First-principles data

* Na3Cu4S4 (space group Pbam, #55): r²SCAN number of 3d electrons per copper atom in filled states 9.7, barycentre of the filled part of the Cu 3d band referenced to the Fermi energy -2.35 eV, number of 3p electrons per sulfur atom in filled states 5.1, barycentre of the filled part of the S 3p band referenced to the Fermi energy -3.26 eV
* Y7S (space group Cmcm): r²SCAN number of 4d electrons per yttrium atom in filled states 2.1, barycentre of the filled part of the Y 4d band referenced to the Fermi energy -1.11 eV, number of 3p electrons per sulfur atom in filled states 4.7, barycentre of the filled part of the S 3p band referenced to the Fermi energy -5.26 eV
* Sr2BiAlO6 (space group Fm-3m): r²SCAN number of 6s electrons per bismuth atom in filled states 0.9, VBM-referenced center of mass of the occupied Bi 6s partial DOS -9.27 eV, number of 6p electrons per bismuth atom in filled states 1.1, VBM-referenced center of mass of the occupied Bi 6p partial DOS -4.64 eV, number of 3p electrons per aluminum atom in filled states 0.7, VBM-referenced center of mass of the occupied Al 3p partial DOS -3.91 eV
* Au4ZnIn (space group P21/m): r²SCAN number of 5p electrons per indium atom in filled states 2.5, barycentre of the filled part of the In 5p band referenced to the Fermi energy -4.01 eV
* PtC4N2H16Cl6 (space group Immm, #71): r²SCAN+rVV10 number of 2p electrons per nitrogen atom in filled states 3.5, VBM-referenced center of mass of the occupied N 2p partial DOS -6.90 eV, number of 1s electrons per hydrogen atom in filled states 0.6, VBM-referenced center of mass of the occupied H 1s partial DOS -5.08 eV, number of 5d electrons per platinum atom in filled states 8.0, VBM-referenced center of mass of the occupied Pt 5d partial DOS -3.14 eV
* La3MoO6 (space group R-3, #148): r²SCAN+U number of 2p electrons per oxygen atom in filled states 4.8, VBM-referenced center of mass of the occupied O 2p partial DOS -3.01 eV
* C15H10BrFO3S (space group P-1): r²SCAN+rVV10 number of 3p electrons per sulfur atom in filled states 1.6, VBM-referenced center of mass of the occupied S 3p partial DOS -7.35 eV, number of 4p electrons per bromine atom in filled states 5.0, VBM-referenced center of mass of the occupied Br 4p partial DOS -2.27 eV, number of 2p electrons per fluorine atom in filled states 5.2, VBM-referenced center of mass of the occupied F 2p partial DOS -6.02 eV
* BaRuO5 (space group R-3c, #167): r²SCAN number of 5p electrons per barium atom in filled states 5.9, VBM-referenced center of mass of the occupied Ba 5p partial DOS -10.08 eV, number of 4d electrons per ruthenium atom in filled states 5.0, VBM-referenced center of mass of the occupied Ru 4d partial DOS -5.52 eV, number of 2p electrons per oxygen atom in filled states 4.7, VBM-referenced center of mass of the occupied O 2p partial DOS -2.07 eV
* La2RuGa2 (space group C2/m): r²SCAN number of 4s electrons per gallium atom in filled states 1.1, barycentre of the filled part of the Ga 4s band referenced to the Fermi energy -6.41 eV, number of 4p electrons per gallium atom in filled states 2.0, barycentre of the filled part of the Ga 4p band referenced to the Fermi energy -2.08 eV
* LaRh2GaP (space group P4/nmm): r²SCAN number of 4s electrons per gallium atom in filled states 1.1, barycentre of the filled part of the Ga 4s band referenced to the Fermi energy -6.69 eV, number of 4p electrons per gallium atom in filled states 2.0, barycentre of the filled part of the Ga 4p band referenced to the Fermi energy -3.19 eV, number of 3p electrons per phosphorus atom in filled states 3.5, barycentre of the filled part of the P 3p band referenced to the Fermi energy -4.75 eV
* Ce4O4I3Br (space group P4mm): r²SCAN+rVV10 number of 5d electrons per cerium atom in filled states 1.2, VBM-referenced center of mass of the occupied Ce 5d partial DOS -5.13 eV, number of 4f electrons per cerium atom in filled states 1.2, VBM-referenced center of mass of the occupied Ce 4f partial DOS -0.66 eV, number of 2p electrons per oxygen atom in filled states 4.7, VBM-referenced center of mass of the occupied O 2p partial DOS -4.89 eV
* Zr3AuAl3Si2 (space group P-62m, #189): r²SCAN number of 3p electrons per silicon atom in filled states 3.0, barycentre of the filled part of the Si 3p band referenced to the Fermi energy -3.66 eV
* Sc5Co4Al (space group P4/mmm, #123): r²SCAN number of 3d electrons per scandium atom in filled states 2.0, barycentre of the filled part of the Sc 3d band referenced to the Fermi energy -1.70 eV, number of 3d electrons per cobalt atom in filled states 7.9, barycentre of the filled part of the Co 3d band referenced to the Fermi energy -1.73 eV, number of 3p electrons per aluminum atom in filled states 2.5, barycentre of the filled part of the Al 3p band referenced to the Fermi energy -2.39 eV
* LaPdAuSn (space group P-6m2, #187): r²SCAN number of 5d electrons per gold atom in filled states 9.6, barycentre of the filled part of the Au 5d band referenced to the Fermi energy -4.86 eV, number of 5s electrons per tin atom in filled states 1.4, barycentre of the filled part of the Sn 5s band referenced to the Fermi energy -7.69 eV, number of 5p electrons per tin atom in filled states 2.8, barycentre of the filled part of the Sn 5p band referenced to the Fermi energy -2.73 eV
* CaRhPdP2 (space group I-4m2, #119): r²SCAN number of 4d electrons per rhodium atom in filled states 8.5, barycentre of the filled part of the Rh 4d band referenced to the Fermi energy -3.01 eV, number of 4d electrons per palladium atom in filled states 9.3, barycentre of the filled part of the Pd 4d band referenced to the Fermi energy -4.17 eV, number of 3p electrons per phosphorus atom in filled states 3.8, barycentre of the filled part of the P 3p band referenced to the Fermi energy -5.02 eV
* Ca2InMoO6 (space group C2/m, #12): r²SCAN+U number of 5s electrons per indium atom in filled states 0.5, VBM-referenced center of mass of the occupied In 5s partial DOS -6.77 eV, number of 5p electrons per indium atom in filled states 0.7, VBM-referenced center of mass of the occupied In 5p partial DOS -4.86 eV, number of 4d electrons per molybdenum atom in filled states 3.5, VBM-referenced center of mass of the occupied Mo 4d partial DOS -4.82 eV